Computed values

Formula, Symmetry, Method, Result
MgScAu2, Fm-3m, PBEsol, E_form -0.8 eV atom⁻¹
rhombohedral Al7P2As3Bi2, R3m, HSE06, calculated energy gap 0.4 eV